Simulation summary

GAM predicts that RbSe4TaTl2 (I-42m) has a hole effective mass (harmonic mean over directions) of 1.214 m_e, an elastic constant C11 of 38.41 GPa, an elastic constant C12 of 6.22 GPa, an elastic constant C13 of 7.06 GPa and an elastic constant C33 of 25.20 GPa.